First-principles data

| Compound | Symmetry | Case | Functional | Remark | Result |
|---|---|---|---|---|---|
| MgO4Se | Cmcm | carbon substitutional on oxygen (C_O), 8g (0.25, 0.47, 0.25) | r2SCAN with HSE06 band edges | - | donor level (0/+) below Ec 0.27 eV |
| Ba7Zr(BO3)6 | R-3 | O vacancy, site 18f at 0.04 0.87 0.17 | DD-RSH-CAM | - | double acceptor level (2-/-) below Ec 0.83 eV |
| anti-Ruddlesden-Popper Ca4OSb2 | - | iron substitutional on calcium (Fe_Ca), on the 4c site with fractional coordinates (0, 0.5, 0) | r2SCAN+rVV10 with HSE06 band edges | - | acceptor level (-/0) below Ec 0.28 eV |
| ordered Ba0.25Sr0.75O | Cmmm | interstitial strontium (Sr_i) | r2SCAN with HSE06 band edges | further charges may be stable | double donor level (+/2+) below Ec 0.41 eV |
| AgNiS3Sb | P212121 | tellurium substitutional on antimony (Te_Sb) | r2SCAN with HSE06 band edges | - | acceptor level (-/0) below Ec 0.61 eV |
| CaO6Sc2Ti | R3 | zirconium substitutional on scandium (Zr_Sc), 3a site at (0, 0, 0.22) | DD-RSH-CAM | further charges may be stable | donor level (0/+) below Ec 1.92 eV |
| rh-In2O3 | - | carbon substitutional on oxygen (C_O) | r2SCAN with HSE06 band edges | - | triple donor level (2+/3+) below Ec 0.17 eV; transition level (-/2+) above Ev 2.60 eV; transition level (-/2+) below Ec 0.14 eV |
| Lu2O6W | P212121 | fluorine substitutional on oxygen (F_O), 4a site at (0.09, 0.84, 0.03) | r2SCAN with HSE06 band edges | further charges may be stable | donor level (0/+) below Ec 0.83 eV |